Simulation summary

Compound, Method, Remark, Minimum activation energy for surface diffusion by hopping [eV]
single molybdenum adatom on tungsten (110) subjected to 1.5% in-plane biaxial compression, r²SCAN+rVV10, not checked against measurements, 0.801